| Crystal | System | Theory | Remark | Result |
|---|---|---|---|---|
| amorphous InGaZnO₄ with a surface OH density of 6.9 nm⁻² | surface O atom (bonded to Ga and In, and to Ga of the adsorbate; 0.4 Å below the adsorbate-free surface's top heavy atom; one of 2 alike) beside the adsorbed product of the step O-H* + O-GaMe2* → (O)2GaMe* + CH4 (earlier: GaMe3 binds at O-H and loses Me as CH4), coverage 0.86 per nm² | HSE06 ΔSCF on r²SCAN+rVV10 geometries | its lab check passed, but had no case like this; one small patch, and a learned potential made the glass; the surface is metastable, as it has a lower form; the product may have lower forms | O 1s core ionization energy (relative to the vacuum level of the surface with no adsorbate, calibrated using one experimental peak) 535.29 eV; ΔEB(O 1s) relative to the substrate line 0.75 eV |
| α-cristobalite SiO₂(101) with 4.9 Q³ silanols/nm² | O atom (in Cl3HMoO2; bonded to H, O and Mo; donating an H bond to O) of the adsorbed product of the step O-MoCl4* + H2O2 → O-MoCl3(OOH)* + HCl (earlier: MoCl5 binds at O-H and loses Cl as HCl), coverage 0.61 per nm² | r²SCAN ΔSCF on r²SCAN+rVV10 geometries | its lab check passed, but had no case like this; the product may have lower forms; less sure, as electrons probably drifted into a level that the hole pulls down | O 1s core ionization energy (relative to the vacuum level of the surface with no adsorbate, calibrated using one experimental peak) 540.26 eV; ΔEB(O 1s) relative to the substrate line 2.29 eV; final-state term of ΔEB(O 1s) relative to the substrate peak -0.70 eV |
| hydroxyl-covered (0001) face of alpha-Al₂O₃ bearing 15.3 bridged OH groups per square nanometre | O atom (in a molecule with no bond to the surface; bonded to C and Si; accepting 2 H bonds from O) of intact adsorbed SiMe3(OEt), coverage 0.73 per nm² | r²SCAN ΔSCF on r²SCAN+rVV10 geometries | its lab check passed, but had no case like this | O 1s core ionization energy (relative to the vacuum level of the surface with no adsorbate, calibrated using one experimental peak) 536.81 eV; ΔEB(O 1s) relative to the substrate line 2.57 eV; initial-state O 1s chemical shift referenced to the substrate signal 2.09 eV; final-state term of ΔEB(O 1s) relative to the substrate peak 0.48 eV |
| hydroxylated m-ZrO₂(1̄11) at a bridging OH coverage of 4.5 nm⁻² | surface O atom (bonded to 3 Zr, and to Hf of the adsorbate; 1.0 Å below the adsorbate-free surface's top heavy atom) beside the adsorbed product of the step O-Hf(NEtMe)3* + H2O → O-Hf(NEtMe)2(OH)* + HNEtMe (earlier: Hf(NEtMe)4 binds at O-H and loses NEtMe as HNEtMe), coverage 0.75 per nm² | r²SCAN ΔSCF on r²SCAN+rVV10 geometries | its lab check passed, but had no case like this; the product may have lower forms | O 1s core ionization energy (relative to the vacuum level of the surface with no adsorbate, calibrated using one experimental peak) 534.61 eV; ΔEB(O 1s) relative to the substrate line -0.06 eV; initial-state O 1s chemical shift referenced to the substrate signal -0.07 eV; final-state term of ΔEB(O 1s) relative to the substrate peak 0.01 eV |
| pristine anatase TiO₂(101) | O atom (in C9H21O3Ti; bonded to C and Ti, and to Ti of the surface; one of 2 alike) of the adsorbed product of the step Ti(OiPr)4 → Ti(OiPr)3* + OiPr*, coverage 0.86 per nm² | PBEsol ΔSCF on r²SCAN+rVV10 geometries | its lab check passed, but had no case like this; the product may have lower forms | O 1s core ionization energy (relative to the vacuum level of the surface with no adsorbate, calibrated using one experimental peak) 537.06 eV; ΔEB(O 1s) relative to the substrate line 1.39 eV |
| bare m-HfO₂(001) surface | surface O atom (bonded to H and 2 Hf; 0.1 Å above the adsorbate-free surface's top heavy atom) beside reacted H2O2 (split into HO2 (on Hf) and H (on O)), coverage 0.95 per nm² | HSE06 ΔSCF on r²SCAN+rVV10 geometries | its lab check passed, but had no case like this; the surface is metastable, as it has a lower form; other products may be lower | O 1s core ionization energy (relative to the vacuum level of the surface with no adsorbate, calibrated using one experimental peak) 537.42 eV; ΔEB(O 1s) relative to the substrate line 1.38 eV |
| La₂O₃(0001) (hexagonal, hydroxylated, 10.0 OH/nm²) | surface O atom (bonded to H and 2 La; 0.1 Å above the adsorbate-free surface's top heavy atom) beside reacted HCOOH (split into CHO2 (on La) and H (on O)), coverage 0.83 per nm² | PBEsol ΔSCF on r²SCAN+rVV10 geometries | its lab check passed, but had no case like this; one of several forms of this termination; the surface is metastable, as it has a lower form; other products may be lower; a little less sure, as it converged slowly | O 1s core ionization energy (relative to the vacuum level of the surface with no adsorbate, calibrated using one experimental peak) 534.16 eV |
| dimer-reconstructed Si₀.₅Ge₀.₅(100) bearing OH on Si and H on Ge in all dimers, in an alternating left-right pattern along the row | surface O atom (bonded to H, and to Al of the adsorbate; accepting an H bond from O; 1.0 Å above the adsorbate-free surface's top heavy atom) beside reacted AlMe2(OiPr) (turned into C5H14AlO2 (with OH from the slab, on Si)), coverage 0.82 per nm² | HSE06 ΔSCF on r²SCAN+rVV10 geometries | its lab check passed, but had no case like this; one random arrangement of the alloy; other products may be lower | O 1s core ionization energy (relative to the vacuum level of the surface with no adsorbate, calibrated using one experimental peak) 535.58 eV |
| bare β-Ga2O3(010) | surface O atom (bonded to H and 2 Ga; 0.1 Å below the adsorbate-free surface's top heavy atom) beside reacted AsH3 (split into AsH2 (on Ga) and H (on O)), coverage 0.73 per nm² | r²SCAN ΔSCF on r²SCAN+rVV10 geometries | its lab check passed, but had no case like this; the surface is metastable, as it has a lower form; other products may be lower | O 1s core ionization energy (relative to the vacuum level of the surface with no adsorbate, calibrated using one experimental peak) 538.50 eV; ΔEB(O 1s) relative to the substrate line 2.16 eV; initial-state O 1s chemical shift referenced to the substrate signal 1.34 eV; final-state term of ΔEB(O 1s) relative to the substrate peak 0.82 eV |
| hydroxylated (0001) slab of wurtzite ZnO (bridging OH: 5.6 nm⁻²) | surface O atom (bonded to H and Zn, and to Al of the adsorbate; 0.7 Å above the adsorbate-free surface's top heavy atom) beside reacted AlMe3 (split into C2H6Al (on O) and CH3 (on Zn)), coverage 0.92 per nm² | HSE06 ΔSCF on r²SCAN+rVV10 geometries | its lab check passed, but had no case like this; the slab has an unscreened polarization field; the slab's own field lowers the top's lines by roughly 0.2 eV against the substrate's; other products may be lower | O 1s core ionization energy (relative to the vacuum level of the surface with no adsorbate, calibrated using one experimental peak) 535.13 eV; ΔEB(O 1s) relative to the substrate line 2.02 eV |